[DFT (r2SCAN)] ScInP2O8 (No. 12), (112) surface: surface energy = 0.79 J/m2
[DFT (r2SCAN)] AuFe8Se15 (No. 1), (111) surface: surface energy = 0.37 J/m2
[DFT (r2SCAN)] V2GeN (No. 194), (10-10) surface: surface energy = 1.49 J/m2
[DFT (r2SCAN)] CsCl-type InRh, (110) surface: surface energy = 1.18 J/m2
[r2SCAN+rVV10] BiAg3Te4 (No. 2), (01-1) surface (remark: perhaps lowered by a distortion): surface energy = 0.43 J/m2
[r2SCAN+rVV10] Y2TeSe2 (Pnma), (100) surface: surface energy = 0.62 J/m2
[r2SCAN+rVV10] half-Heusler BiNiY, (210) surface, spin-unpolarized: surface energy = 1.49 J/m2
[DFT (r2SCAN)] ordered Ga0.9375Al0.0625N (No. 229), (310) surface: surface energy = 1.32 J/m2